| compound | symmetry | system | theory | remark | result |
|---|---|---|---|---|---|
| inward diffusion of O at the Si-terminated C49-TiSi2(021) surface | - | axes a < c < b, 1.2 O atoms/nm², from its most stable site on the surface to that up to 2.37 Å deep | rev-vdW-DF2 | not checked against measurements; the real surface would probably be partly covered by its own adatoms; the saddle leads to a state with a displaced host atom | overall barrier (without zero-point energy) 2.68 eV; zero-point correction to the barrier -0.01 eV; rate prefactor (300 °C) 5.3e+12 s⁻¹ |
| bulk MgO | Fm-3m | etch reaction MgO(s) + 2 iPrOH(g) → Mg(OiPr)2(g) + H2O(g) | ωB97M-V//r²SCAN+rVV10 | only r2SCAN+rVV10 has a lab check's verdict | overall reaction energy per atom removed 3.20 eV |
| hydroxylated monoclinic HfO$_{2}$($\bar{1}$11) slab carrying 2.3 terminal OH groups, 2.3 bridging OH groups and 2.3 H$_{2}$O molecules per square nanometer of surface | - | C atom (in C4H12NSi; bonded to 2 H, N and C; C-N 1.50 Å, C-C 1.53 Å) of the adsorbed product of the step O-H* + SiH2(NEt2)2 → O-SiH2(NEt2)* + HNEt2, coverage 0.76 per nm² | r²SCAN+rVV10 | the product may have lower forms | bond length C-H 1.09 Å; height above the adsorbate-free surface's top heavy atom 1.2 Å |
| hydroxylated β-Ga$_{2}$O$_{3}$(010) with 5.8 terminal OH nm⁻² plus 5.8 bridging OH nm⁻² | - | reaction O-H* + SiH2Cl2 → O-SiH2Cl* + HCl (first ligand exchange), 1.37 nm² cell | rev-vdW-DF2//r²SCAN+rVV10 | not checked against measurements; includes a rearrangement of the surface; other bonds change too | adsorption energy before reaction (negative if bound) -0.79 eV |
| Ge-Ge bond cleavage by HF in the germanium cluster model Ge(GeH$_{3}$)(OH)$_{2}$-GeH$_{3}$ in water | - | no further explicit waters, etchant at 1 mol/L, an alternative to the lowest path found, dissociative path | ωB97M-V/C-PCM//B3LYP-D4 | this method missed its lab check; ωB97M-V's barriers for Ge and SiGe are far above those from measured etch rates | Gibbs energy barrier at 25 °C (largest rise from the reactants or any minimum reached first) 206.0 kJ/mol |
| a-InZnO (In:Zn = 1:1) | - | O atom (neighbours Zn at 1.93 Å (which has 4 O), In at 2.03 Å (4 O), Zn at 2.05 Å (5 O), Zn at 2.08 Å (4 O); 2.42 Å from the defect) at an O vacancy (charge +2; the missing O was bonded to 2 In and 2 Zn; nearest metals In at 2.4 Å, In at 2.7 Å, Zn at 2.7 Å, Zn at 2.7 Å and Zn at 2.7 Å) | LAK with a full core hole on r²SCAN geometries | such values missed their lab check; a learned potential made the glass | shift of the onset of the O K-edge absorption (relative to the same atom without the defect) -0.46 eV; shift of the centroid of the O K-edge absorption (relative to the same atom without the defect) -0.34 eV |
| clean β-Si$_{3}$N$_{4}$(0001) slab | - | C atom (bonded to 2 O, and to N of the surface) of intact adsorbed CO2, coverage 0.67 per nm² | r²SCAN on r²SCAN+rVV10 geometries | the surface is metastable, as it has a lower form | Bader charge of C (ground state) 2.09 e |
| bare (110)-oriented Mo | - | band of the symmetric Mo-B stretch of B bonded to four Mo (one mode per cell) at the reacting site after the step BH3 → BH2* + H*, 1.1 nm² cell | rev-vdW-DF2 | such values missed their lab check in r2SCAN+rVV10; the product may have lower forms | harmonic wavenumber 523 cm-1 |
| hexagonal molybdenum phosphide | P$\bar{6}$m2, hexagonal | Sc substituting for Mo (Sc$_{Mo}$), rich limits set by the pure elements or spontaneous vacancies, ignoring other compounds | optB86b-vdW on r²SCAN geometries | not checked against measurements | solution energy (Mo-rich, Sc from bulk Sc) -0.70 eV; solution energy (P-rich, Sc from bulk Sc) -2.07 eV |
| perovskite (BaTiO$_{3}$)_8 cell with La occupying 1 and Li occupying 1 of the Ba positions | - | lowest arrangement found, stress-free, space group P4mm, pseudocubic axes a ≤ b ≤ c, single domain at 0 K and fixed strain | r²SCAN+rVV10 with PBEsol's Born charges and ε∞ | this method missed its lab check; the cell is polar, so this may be a frozen ferroelectric's response | permittivity between fields of ±1 MV/cm (along b) 187; polarization induced by 1 MV/cm (along b) 16.47 μC/cm²; energy density stored at 1 MV/cm (along b) 5.06 J/cm³ |
| initially clean (010) facet of α-phase MoO$_{3}$ with HCl adsorbed to a surface density of 10.8 × 10¹⁴ molecules/cm² | - | 1.29 nm² cell | r²SCAN+rVV10 | a rebuilt layer, which a real surface needn't reach; from a provisional projection; the slab may be too thin | mean ICOHP of the intact back bonds to Mo before the modification (surface O bonded to 1 H of the added atoms) -5.21 eV; mean ICOHP of the intact back bonds to Mo after the modification (surface O bonded to 1 H of the added atoms) -5.21 eV |
| vapor-phase oxidative addition of H$_{2}$S at the metal center of Ru(dmbd)(CO)$_{2}$ leading to RuH(dmbd)(SH)(CO)$_{2}$ | - | dmbd: 2,3-dimethylbutadiene | transition-state theory with Eckart tunneling on ωB97M-V//ωB97X-D3(BJ) | this method missed its lab check on rates; overstated, as the saddle lies below the reactants; may be far slower at low pressure | log10 of the reaction probability per collision (100 °C, high-pressure limit) -0.5; log10 of the reaction probability per collision (200 °C, high-pressure limit) -1.3; log10 of the reaction probability per collision (300 °C, high-pressure limit) -1.9; log10 of the reaction probability per collision (400 °C, high-pressure limit) -2.3 |
| a-InGaO (In:Ga = 1:2) | - | O atom (bonded to 1 In and 2 Ga; 3.90 Å from the defect) at interstitial H (charge -1; as H on metal; nearest metals Ga at 1.7 Å, In at 1.9 Å, In at 2.4 Å, Ga at 2.9 Å and Ga at 3.4 Å) | r2SCAN | such values missed their lab check; a learned potential made the glass; usually not the lowest form at this charge | quadrupole coupling C_Q of ¹⁷O 4.19 MHz; field-gradient asymmetry η 0.28 |
| hydroxylated α-Al2O3(0001), with 15.3 bridging OH per nm² | - | reaction O-H* + Ge(NMe2)4 → O-Ge(NMe2)3* + HNMe2 (first ligand exchange), 1.37 nm² cell | r²SCAN+rVV10 | this method missed its lab check on barriers | activation barrier (from the adsorbed state) 1.83 eV; transition-state energy (relative to the separated reactants) 0.76 eV; reverse barrier (from the adsorbed products) 1.95 eV; overall barrier (largest rise from any state to a later one, desorption included) 1.83 eV |
| baddeleyite (zirconia) | - | Nb–H defect pair (Nb$_{Zr}$–H$_{i}$), charge +1, C1 symmetry | HSE06 at r²SCAN's lattice | - | bond length H-O (at the defect) 0.975 Å; distance H···O (to the nearest acceptor that the defect's H faces) 1.938 Å |
| hydrogen-passivated Si(110) surface with one H per outermost Si atom | - | surface Si atom (bonded to 3 Si, and to F of the adsorbate; level with the adsorbate-free surface's top heavy atom) beside reacted NF3 (split into F2HN (with H from the slab, with no bond to the surface) and F (on Si)), coverage 0.80 per nm² | PBEsol ΔSCF on r²SCAN+rVV10 geometries | other products may be lower | core-level Si 2p3/2 binding energy (from the vacuum level of the adsorbate-free surface, calibrated to one measured line) 105.15 eV; core-level Si 2p3/2 binding-energy shift (relative to the substrate's own line) 1.12 eV |
| amorphous In-Ga-Zn oxide (In:Ga:Zn = 3:1:1) | - | Zn atom (bonded to 5 O; to 4 O without the defect; 3.68 Å from the defect) at an O vacancy with one H 3.6 Å away (charge -1; as H on metal; the missing O was bonded to 2 In and 1 Zn; the metals nearest to the vacant site are In at 1.6 Å, In at 2.1 Å, In at 2.2 Å, Zn at 2.6 Å and Zn at 3.1 Å) | LAK on r²SCAN geometries | such values missed their lab check; a learned potential made the glass; it may ionize in a larger cell; metals trap two of the electrons, and in HSE06 such forms are almost never as stable as charge +1 | quadrupole coupling C_Q of ⁶⁷Zn -15.7 MHz |
| gallium phosphide | - | Pt substituting for Ga (Pt$_{Ga}$) | DD-RSH-CAM | - | distance from the Pt atom to its nearest neighbour, P (charge -2) 2.30 Å; displacement of the Pt atom from the lattice site (charge -2) 0.08 Å; distance from the Pt atom to its nearest neighbour, P (charge -3) 2.26 Å; displacement of the Pt atom from the lattice site (charge -3) 0.03 Å |
| rhombohedral perovskite lanthanum aluminate | - | Co substituting for Al (Co$_{Al}$), in its lowest form at each charge | DD-r²SCAN | a doubtful electronic state; not checked against measurements | transition level above valence band (+1/0) 1.25 eV |
| a-In–Ga–Zn–O with cation ratio In:Ga:Zn = 2:3:1 | - | O atom (neighbours Ga at 1.97 Å (which has 5 O), Ga at 2.02 Å (5 O), In at 2.29 Å (6 O), In at 2.31 Å (6 O)), defect-free, quenched sample 2, rearranged to a lower form, 1 eV broadening, energy scale calibrated to ZnO's measured peak | r²SCAN with a full core hole | such values missed their lab check; a learned potential made the glass | onset of the O K-edge absorption (where the cross-section reaches 0.25 Mb) 532.33 eV; centroid of the O K-edge absorption (over 528 to 548 eV) 538.35 eV; peak energy of the O K-edge absorption (1st of 3 peaks) 533.8 eV; peak energy of the O K-edge absorption (2nd of 3 peaks) 538.3 eV; peak energy of the O K-edge absorption (3rd of 3 peaks) 542.4 eV |
| Te-substituted InN (P63mc, N-site dopant fraction 2.78%, dopant density 8.9×10²⁰ cm⁻³) | - | periodic array of neutral dopants, at the undoped r2SCAN lattice, no spin-orbit coupling | LAK on r²SCAN geometries | the same calculation in HSE06 missed its lab check | Fermi level above the valence band edge 1.833 eV; rise of the absorption edge 1.641 eV; optical effective mass of the electrons 0.414 m_e; unscreened plasma energy 1.72 eV |
| cubic aluminum antimonide | F$\bar{4}$3m, cubic | antimony recoil atom, bonded to 4 Al, 144-atom cell at 0 K, kicked along [1 0.08 0.09], 55° from pointing at a bonded neighbour, on a line that passes 1.6 Å from the Al atom 4.9 Å ahead, one trajectory after a recoil of 14.3 eV | r²SCAN molecular dynamics | - | distance of the struck atom from its site (at 7.57 fs) 0.36 Å; distance of the struck atom from its site (at 9.98 fs) 0.47 Å; distance of the struck atom from its site (at 14.91 fs) 0.69 Å; distance of the struck atom from its site (at 22.69 fs) 1.03 Å; distance of the struck atom from its site (at 33.96 fs) 1.47 Å; distance of the struck atom from its site (at 53.07 fs) 2.14 Å |
| amorphous In-Ga-Zn oxide (In:Ga:Zn = 3:1:2) | - | O atom (bonded to 2 In and 2 Zn; 3.49 Å from the defect) at interstitial H (charge +1; as a hydroxyl; nearest metals Zn at 2.3 Å, Zn at 2.5 Å, Zn at 2.8 Å, Ga at 3.1 Å and Zn at 3.1 Å) | r2SCAN | such values missed their lab check; a learned potential made the glass | quadrupole coupling C_Q of ¹⁷O -1.86 MHz; field-gradient asymmetry η 0.57 |
| Co substituting for Si at the coincidence interface of B20 CoSi(001) with Ti(0001) | - | one antisite atom per 1.15 nm², matched at 6:15 surface cells, rotated by 0°, Ti strained by 3.4% and -0.5% | r2SCAN | this method missed its lab check; an idealized interface, with no sites tried inside the Ti; the partner has distorted; r2SCAN probably overstates its magnetism; a lower structure may exist; the host has moments that may be an artifact; the interface was relaxed in a higher electronic state; the conductor would break within itself first | Rice-Wang change in the work of separation per antisite atom (negative if embrittling) (antisite atom on the Ti fracture surface) 1.16 eV; change in the work of separation per area (antisite atom on the Ti fracture surface) 0.16 J/m² |
| melt-quenched amorphous InGaZnO$_{4}$ (quench rate 270 K/ps) | - | Zn atom (bonded to 4 O; 1.78 Å from the defect) at an O vacancy with one H 4.0 Å away (charge +1; as H on metal; the missing O was bonded to 1 In and 2 Zn; the metals nearest to the vacant site are Zn at 1.8 Å, In at 2.2 Å, Zn at 2.3 Å, In at 2.8 Å and Ga at 3.1 Å) | LAK on r²SCAN geometries | such values missed their lab check; a learned potential made the glass; includes a lasting rearrangement of the glass | quadrupole coupling C_Q of ⁶⁷Zn -20.3 MHz |
| pristine (11$\bar{2}$0) facet of AlN | - | reaction N2H4(g) → N2H3* + H* (dissociative adsorption; N2H3 goes to the Al atom and H to the N atom) at two bonded surface atoms (bare Al and bare N), 1.07 nm² cell | HSE06-D3(BJ)//r²SCAN+rVV10 | its k-points omit Γ, so the gap may be too wide | theoretical gap of the thin slab with its surface states (before the step) 4.75 eV; highest occupied level of the slab (before the step, relative to vacuum) -6.55 eV; lowest unoccupied level of the slab (before the step, relative to vacuum) -1.80 eV; theoretical gap of the thin slab with its surface states (at the transition state) 4.48 eV; theoretical gap of the thin slab with its surface states (with the products adsorbed) 4.35 eV |
| orthorhombic nickel monosilicide | Pnma, orthorhombic | potassium impurity atoms dissolved, rich limits set by the pure elements or spontaneous vacancies, ignoring other compounds | optB86b-vdW on r²SCAN geometries | the same calculation in r2SCAN missed its lab check; this route is in doubt | equilibrium activation energy of diffusion by Si vacancies, from its most stable site (Ni-rich) 1.01 eV; equilibrium activation energy of diffusion by Si vacancies, from its most stable site (Si-rich) 2.00 eV |
| cluster of 2 Zn atoms on freestanding single-layer MoS$_{2}$ with one S vacancy per 16 top-layer S sites | - | lowest form found, unreacted with the surface | r²SCAN+rVV10 | this method missed its lab check; the flat form isn't level | energy per atom relative to the bulk metal 0.60 eV; binding energy per atom against free atoms (positive if bound) 1.09 eV |
| unpassivated clean InN(11$\bar{2}$0) surface | - | reaction AlCl3(g) → AlCl2* + Cl* (dissociative adsorption; AlCl2 goes to the In atom and Cl to the N atom) at two bonded surface atoms (bare In and bare N), 1.40 nm² cell | transition-state theory on HSE06-D3(BJ)//r²SCAN+rVV10 | r2SCAN+rVV10 missed its lab check on barriers; a lower path may exist | log10 of the rate constant of crossing the barrier in s⁻¹ (from the adsorbed state, 400 °C) -12.8; log10 of the rate constant of crossing the barrier in s⁻¹ (from the adsorbed state, 550 °C) -7.8; log10 of the rate constant of crossing the barrier in s⁻¹ (from the adsorbed state, 700 °C) -4.4 |
| single Nb atom adsorbed on Rh(110) | - | - | transition-state theory on r²SCAN+rVV10 with PBEsol's prefactor | this method missed its lab check on barriers; the adatom is metastable, as it's lower once it enters or rearranges the surface; the slab's magnetism may be an artefact; the prefactor is assumed, and may be tenfold off | rate per path of exchange with a surface atom (25 °C) 4.5e+07 s⁻¹; rate per path of exchange with a surface atom (100 °C) 3.8e+08 s⁻¹; rate per path of exchange with a surface atom (250 °C) 4.2e+09 s⁻¹; rate per path of exchange with a surface atom (400 °C) 1.6e+10 s⁻¹ |
| (101)-oriented alpha-cristobalite SiO$_{2}$ with 4.9 Q3 Si-OH surface sites per nm² | - | band of the antisymmetric N-C stretch of CH3 bonded to N (mixed with the rock of CH3 bonded to C; 2 modes per cell) at the reacting site after the step O-H* + Mo(NtBu)2(NMe2)2 → O-Mo(NtBu)2(NMe2)* + HNMe2, 1.6 nm² cell | PBEsol | the product may have lower forms | mean length of the stretching bonds 1.449 Å |
| LuCu2 | Imma | (001) top surface, current in that plane and perpendicular to [100], single crystal with fully diffuse surfaces | r²SCAN + a Boltzmann size-effect model | not checked against measurements; its bulk resistivity comes from a calculation that missed its lab check | square-wire resistivity at 295 K (5 nm wide) 37.2 μΩ cm; square-wire resistivity at 295 K (10 nm wide) 29.5 μΩ cm; square-wire resistivity at 295 K (20 nm wide) 25.3 μΩ cm |